First-principles data

Within r²SCAN+rVV10, Ca₃O₆Se (space group R3̄) is found to have an E_form of -2.42 eV per atom.
CdIn₄O₈Zn (space group R3m) was studied in LDA (remark: doubtful: it includes the strain energy of another functional's geometry), where its E_form equals -1.77 eV per atom.
Re₂Se₃Te (space group P6̄m2) was studied in LDA (remark: doubtful: it includes the strain energy of another functional's geometry), where its E_form equals -0.02 eV per atom.
SrLaGa2 (space group Amm2) was studied in WC, where its E_form equals -0.52 eV per atom.
Within r²SCAN, NaO₄PV (space group I4̄) is found to have an E_form of -2.22 eV per atom.
Within r²SCAN, Mn₂OSe (space group Fdd2) is found to have an E_form of -1.42 eV per atom.
Fe6BSiGe (space group P-6) was studied in MACE-MPA-0 (machine-learned potential), where its E_form equals -0.24 eV per atom.
GeNaSb (space group R3m) was studied in SCAN, where its E_form equals -0.23 eV per atom.
lutetium orthoniobate (space group P4/nbm) was studied in r²SCAN, where its E_form equals -3.42 eV per atom.
Within HSE, AgSbSe (space group C2/m) is found to have an E_form of -0.10 eV per atom.
Within PET-OMat-S (machine-learned potential), TaRuBi (space group F-43m) is found to have an E_form of 0.06 eV per atom.
Within PET-MAD-S 1.6 (machine-learned potential), BaPb₃S₄ (space group Cmmm) is found to have an E_form of -1.14 eV per atom.
Within SevenNet-0 (machine-learned potential), CaNbO₃ (space group R3̄c) is found to have an E_form of -2.75 eV per atom.
BaAuO2 (space group C2/m) was studied in GGA-PBEsol, where its E_form equals -1.50 eV per atom.
AgNaS (space group Cmme) was studied in GGA-PBEsol, where its E_form equals -0.58 eV per atom.
Within GGA-PBEsol, NaMgHgSb (space group F-43m) is found to have an E_form of -0.34 eV per atom.
YGa2Cu3O6 (space group C2/m) was studied in AM05 (remark: doubtful: it includes the strain energy of another functional's geometry), where its E_form equals -1.63 eV per atom.
Cd₂Se₅Zn₃ (space group R3m) was studied in AM05 (remark: doubtful: it includes the strain energy of another functional's geometry), where its E_form equals -0.61 eV per atom.
Within N12, CdHgS₂ (space group Cm) is found to have an E_form of -0.32 eV per atom.
Within MACE-MPA-0+D3(BJ) (machine-learned potential), AsBi₃S₆ (space group R3m) is found to have an E_form of -0.39 eV per atom.
Within PET-OMat-S (machine-learned potential), CN₃Nb₄ (space group P3̄m1) is found to have an E_form of -0.93 eV per atom.
Within r²SCAN-L, Au₂Ca₄P₄PdPt (space group Imm2) is found to have an E_form of -1.01 eV per atom.
Within r²SCAN, La2YCu3O6 (space group C2/m) is found to have an E_form of -2.52 eV per atom.
Within SG4, Zn4GaSi (space group Pmmm) is found to have an E_form of 0.09 eV per atom.